When SmIr2B2 [Fddd] is calculated with r2SCAN, the atomic volume is 14.8 A^3/atom.
When LiNbFeGe [F-43m] is calculated with HSE06, the calculated energy gap is 1.24 eV.